Simulation summary

Ag7InF12 (R-3); r²SCAN; plasma frequency 0.88 eV; rms Fermi velocity 1.00 ×10⁵ m/s; resistivity times mean free path 68.3 ×10⁻¹⁶ Ω m²; lowest plasma frequency 0.65 eV; highest plasma frequency 0.97 eV; resistivity times mean free path along best axis 57.4 ×10⁻¹⁶ Ω m²
C$_{11}$H$_6$ClN$_4$O$_3$Re (P$\bar{1}$); r²SCAN+rVV10; field gradient Vzz (Re) 14.3 ×10²¹ V/m²; field gradient's asymmetry (Re) 0.22; quadrupole coupling size (Re) 670 MHz; highest NQR line (Re) 199 MHz; field gradient Vzz (Cl) 13.5 ×10²¹ V/m²; field gradient's asymmetry (Cl) 0.15
CaEuP$_2$O$_7$ (P$\bar{1}$); r²SCAN; magnetisation 0.56 T
Li2AgSnF8 (Cmmm); r²SCAN; net magnetic moment 0.00 μB/atom
ScCu$_5$Zn$_7$ (Imm2); r²SCAN; wavelength (dip in reflectance) 400 nm; reflectance (dip in reflectance) 48 %
Rh$_6$PdPt (P4/mmm); r²SCAN; calculated band gap 0.00 eV
CsLiPr2S4 (Cmcm); r²SCAN+rVV10; volume 27.1 Å³/atom
PuCm$_2$O$_6$ (P$\bar{3}$m1); r²SCAN; site moments (Pu) 2.95 μB; site moments (Cm) 6.12 μB
CsRbGa$_2$As$_2$O$_7$ (Imm2); r²SCAN + spin-orbit coupling; valence spin splitting 0.00 meV; valence spin splitting coefficient α 0.06 eV Å; conduction spin splitting 0.00 meV
VMn$_5$Si$_2$ (R$\bar{3}$m); r²SCAN; elastic constant (C11) 428 GPa; elastic constant (C12) 149 GPa; elastic constant (C13) 112 GPa; elastic constant (C33) 447 GPa; elastic constant (C44) 111 GPa; elastic constant (C14) -33.2 GPa
Sc$_2$PTe (R$\bar{3}$m); r²SCAN; wavelength (dip in reflectance) 500 nm; reflectance (dip in reflectance) 31 %
KPb2InBr6 (R3); r²SCAN+rVV10; band centre from the valence band top (filled shells, In 5s) -2.10 eV; electrons per atom (filled shells, In 5p) 0.8; electrons per atom (filled shells, Br 4p) 5.5; band centre from the valence band top (filled shells, Br 4p) -2.07 eV